Simulation summary

crystal & symmetry & case & theory & remark & result \\
\hline
CNH* dissociation to CN* + H* over Si-terminated HfSi(210) (lattice constants b < c < a) & - & - & harmonic transition-state theory on optB88-vdW//rev-vdW-DF2 & the same calculation in rev-vdW-DF2 missed its lab check on barriers & log10 k$_{fwd}$ (s⁻¹) at 200 °C 4.6; log10 k$_{fwd}$ (s⁻¹) at 300 °C 6.2; log10 k$_{fwd}$ (s⁻¹) at 400 °C 7.3; log₁₀(k_−1/s⁻¹), reverse step, per site with θ = 1 for each reacting adsorbate, T = 300 °C 4.7 \\
4H-SiC & No. 186 & beryllium-for-silicon substitution complexed with a vanadium-for-silicon substitution, 4H polytype, charge -1, on the Si site with 4 C at 1.88 to 1.89 Å and the Si site with 4 C at 1.89 to 1.90 Å, atom: Be with 4 C at 1.86 to 2.05 Å, part of the defect & r2SCAN ΔSCF & such values missed their lab check, which had only other elements; functionals differ on Be's initial-state shifts & initial-state contribution to the Be 1s core-level shift relative to substitutional Be on the Si site in charge state -2 0.74 eV; final-state contribution to the Be 1s core-level shift relative to Be on the Si site in charge state -2 0.03 eV \\
zinc-blende GaAs & - & zinc-vacancy pair ($\mathrm{Zn_{Ga}}$–$\mathrm{V_{As}}$), net spin moment: 0 μB for charge +2, 1 μB for charge +1 & HSE06 hybrid DFT & one charge is never the lowest (negative U); such values missed their lab check & Franck–Condon relaxation energy in charge state +2 after a vertical transition from charge state +1 0.59 eV; S (q = +2, from the q = +1 geometry) 46; ħΩ (charge +2, +2/+1 configuration coordinate) 12 meV; Franck–Condon relaxation energy in charge state +1 after a vertical transition from charge state +2 0.38 eV; S (q = +1, from the q = +2 geometry) 32; ħΩ (charge +1, +2/+1 configuration coordinate) 12 meV \\
IrSi & Pnma & Na migration by the vacancy mechanism, on Si's site, paired with a vacancy of Si, axes b < a < c & RPBE on r2SCAN geometries & not checked against measurements; an upper bound; activation energies built on it missed their lab check & migration energy along [010] 1.82 eV; upper limit of the migration energy within the (001) plane 2.17 eV; upper limit on the migration energy for diffusion in all three dimensions 2.41 eV; highest saddle-point energy for solute jumps, relative to the most stable solute–vacancy pair 0.64 eV \\
B4 ZnO & - & tin-hydrogen pair ($\mathrm{Sn_{Zn}}$–$\mathrm{H_{i}}$), net spin moment: 1 μB for charge +2, 0 μB for charge +1 & HISS & one charge is never the lowest (negative U); the pair isn't bound at some charges; such values missed their lab check & E$_{em}$ for electron capture at q = +2 (vertical, if radiative) 0.99 eV; vertical defect-to-conduction-band transition energy, initial charge +1 2.99 eV; vertical photoluminescence energy for hole capture at charge +1 0.47 eV; vertical valence-band-to-defect transition energy, initial charge +2 2.47 eV \\
added chlorine atom in amorphous Al$_{60}$Ti$_{40}$ & - & in one cell, at the highest saddle of the easiest endless path, with nearby atoms Ti 2.29, Ti 2.30, Ti 2.32, Al 2.39, Al 2.40 Å away, without zero-point energy & PBEsol on rescaled r2SCAN geometries & not checked against measurements; the chain of hops may not join up in DFT; for H in metallic glasses such barriers are mostly above the measured ones; a learned potential made the glass & activation energy for permeation per atom relative to Cl$_2$ gas 1.14 eV \\
monoclinic HfO2 & P21/c & Ca on Hf's site next to F on O's site, charge 0, spin 1/2, on the O site with 3 Hf at a mean 2.08 Å, about C1 symmetry, nucleus: Hf with 7 O at 2.04 to 2.26 Å, 4.01 Å from the atom with the most spin & HSE06 hybrid DFT & this charge is never the stable one & net spin within the atom's Voronoi cell 0.006 electrons; atomic p spin population ρ$_p$ (PAW sphere) 0.002 electrons; integrated d spin density inside the atomic PAW sphere 0.003 electrons \\
amorphous InGaO_x (In/Ga = 3/1) & - & O atom (bonded to 4 In; 2.79 Å from the defect) at interstitial H (charge +1; as a hydroxyl; nearest metals In at 2.4 Å, In at 2.4 Å, In at 2.8 Å, In at 2.9 Å and In at 2.9 Å) & HSE06 on r2SCAN geometries & such values missed their lab check; a learned potential made the glass & ¹⁷O C_Q -2.34 MHz \\
the reaction SiCl2OH* → SiCl2* + OH* on Si-terminated Mo5Si3(110) & - & - & r2SCAN+rVV10//rev-vdW-DF2 & not checked against measurements & ΔE of reaction with adsorbates at infinite separation 0.08 eV \\
a-ZrSiO$_4$ & - & reaction Si-O + NH3 → Si-NH2 + H-O of one molecule with one Si-O bond, for one representative 1.64 Å Si–O bond, attacked Si coordinated by 4 O, leaving O by 2 Si, Si–O–Si angle 120° & PBE0-D3(BJ) on r2SCAN+rVV10 geometries & barely checked against measurements; a learned potential made the glass; other bonds change too; probably about 0.2 eV too low, to judge by coupled cluster on molecules; the search is unsure in glasses with a metal; the highest of 2 saddles; includes the molecule's move from another atom, where it may react more easily & transition-state energy above the molecule's lowest state beside the bond 2.62 eV \\
individual Ni adatom on Rh(111) at +3% (tensile) in-plane biaxial strain & - & - & GGA-PBEsol & - & nearest-neighbour distance to Rh at the preferred adsorption site 2.33 Å; perpendicular height over the clean surface's highest atom, in the most favorable site 1.54 Å; Bader charge at the most stable site 0.15 e; adatom local spin magnetic moment, magnitude, by Hirshfeld analysis at the energetically most favourable site 0.56 μ_B; energy in the hcp hollow less that in the fcc hollow -0.112 eV \\
a-SiO$_2$ with 4.1 F/nm² & - & ligand transfer F* + CCl4 → Cl* + CFCl3, which hands Cl to a top Si atom (originally bonded to 3 O and 1 F), periodic surface cell, 1.45 nm² in area & r2SCAN+rVV10 & not checked against measurements; one patch of a glass that a learned potential made; the surface is metastable, as it has a lower form & ΔE$_{ads}$ before reaction (negative if bound) -0.50 eV; net reaction energy including product desorption, relative to the separated reactants 0.31 eV; final-state energy before desorption, relative to the separated reactants 0.08 eV; desorption energy of the product molecule 0.23 eV \\
Si2N2O & Cmc21 & Al on Si's site next to Al on Si's site, in its lowest form at each charge & r2SCAN meta-GGA & the supercell may bias an open shell's anisotropy; not checked against measurements & gradient of formation energy against tensile biaxial strain, (001) plane, charge -1, p-type limit (E$_F$ at VBM) -211 meV/%; first derivative of the defect formation energy with respect to tensile strain, [100] uniaxial stress, q = -1, Fermi level pinned at the top of the valence band -119 meV/% \\
GaEt3 adsorbed on Ge(100)-(2×1), with one OH and one H on each dimer, and every OH on the same side of the row & - & coverage 0.78 per nm², intact & r2SCAN+rVV10 & not checked against measurements; at best metastable, as a reacted form is lower in r2SCAN+rVV10 & adsorption energy (negative if bound) -1.20 eV \\
atomic H adsorbed on Co/Si-terminated CoSi(100) precovered with 10.2 H per nm² & - & slab area 1.56 × 10⁻¹⁴ cm² per cell & RPBE//rev-vdW-DF2 & the same calculation in rev-vdW-DF2 missed its lab check on clean surfaces; the clean surface's cell may differ in width & change in E$_{ads}$ with respect to the pristine surface (positive = less strongly bound) 0.27 eV \\
Ti replacing Co at the Σ5 (310) symmetric tilt boundary about [001] in fluorite-structured CoSi$_2$ & - & A = 0.89 nm² per solute & GGA-PBEsol & not checked against measurements; a lower, rearranged form isn't counted; the solute relaxes over 1 Å off that site & segregation energy from its most stable form, off the lattice sites beside an empty Co site, in bulk CoSi2 (negative if bound) (most stable site) -1.86 eV \\
Zn–S bond cleavage in Zn(OH)(H$_2$O)$_2$-SH (a cluster model of ZnS) by HBr in aqueous solution & - & with 3 extra waters treated explicitly, 1 mol L⁻¹ preassembled etchant, direct pathway involving no adduct & LC-ωPBE-D3(BJ)/SMD//B3LYP-D4 & this method missed its lab check; the metal has fewer neighbors than in many solids, so may react far more easily than its film; the metal may hold too few waters; ωB97M-V's barriers on metals are below measured ones & ΔG‡ at 25 °C (maximum rise in G from the reactants or any prior on- or off-path minimum) 67.8 kJ mol⁻¹; per-bond log10 TST rate (rate in s⁻¹) for 1 M preassociated etchant at T = 25 °C 0.9 \\
cluster of 6 W atoms on the clean rutile TiO$_2$(110) surface & - & without surface reaction & HSE06+D3(BJ)//r2SCAN+rVV10 & the same calculation in r2SCAN+rVV10 missed its lab check; the program warned about an electronic state; depends on the slab's thickness; the flat form isn't level & E$_{upright}$/heaped − E$_{flat}$ -2.00 eV \\
diamond (C) & - & zinc interstitial, q = +2 & PBEsol (partly with r2SCAN force constants) + T-matrix & not checked against measurements; from a small supercell, whose images affect the defect strongly & minimum resonant phonon-scattering frequency, sharp or broad, from the phase shifts δ(ω) 4.0 THz \\
bare TiN(100) & - & one impact of a neutral 5 eV O atom, incident along the normal, on a line that passes 1.08 Å from N at the top and 1.12 Å from Ti 0.2 Å below the top, slab at 0 K & RPBE on r2SCAN geometries & not checked against measurements; one trajectory, not a mean & net energy change after the O impact: relaxed slab with the O plus whatever left it at rest, minus pristine slab plus free O -5.77 eV \\
2H-AlN & - & sulfur-vacancy pair ($\mathrm{S_{N}}$–$\mathrm{V_{N}}$), charge +1, spin 1/2, about C1 symmetry, nucleus: Al with 3 N at 1.87 to 1.91 Å, 3.11 Å from the atom with the most spin & HSE06 hybrid DFT & the isotropic part lacks core polarization & a$_{iso}$(²⁷Al) 188 MHz; b(²⁷Al) = (A$_∥$ − A$_{iso}$)/2 12.9 MHz \\
the reaction Al(N(CH3)3)* → Al* + N(CH3)3* on Al-terminated D023-ZrAl3(110) & - & - & optB88-vdW//rev-vdW-DF2 & this method puts whole depositions too far uphill & ΔE of reaction with adsorbates at infinite separation -0.35 eV \\
metal-insulator-metal stack (monoclinic HfO$_2$(010), Mo(110) electrodes, O excess of 5.6 atoms/nm²) & - & O atom (bonded to 3 Hf at 2.07 to 2.13 Å; 2.3 Å from the defect's centre; 3.7 Å into the monoclinic HfO2(010) from the electrode's outer plane) at an O vacancy (1.7 Å into the monoclinic HfO2(010) from the electrode's outer plane) in a stack & r2SCAN meta-GGA & one small model of the interface & O Bader charge (ground state) -1.38 e; number of extra electrons on the core-ionised atom in bands within approximately 1 eV of the Fermi level -0.01 \\
exchange reaction GaH(CH$_3$)$_2$(g) + AlH$_3$(g) → GaH$_2$(CH$_3$)(g) + AlH$_2$(CH$_3$)(g) & - & - & transition-state theory with Eckart tunneling on ωB97M-V//ωB97X-D3(BJ) & not checked against measurements; in ωB97M-V at 300 °C it's limited by collisions, so only an upper bound; overstated, as the saddle lies below the reactants & log10(k$_∞$/cm³ molecule⁻¹ s⁻¹) at 100 °C -9.3; log10(k$_∞$/cm³ molecule⁻¹ s⁻¹) at 200 °C -9.3; log10(k$_∞$/cm³ molecule⁻¹ s⁻¹) at 300 °C -9.4; log10(k$_∞$/cm³ molecule⁻¹ s⁻¹) at 400 °C -9.6 \\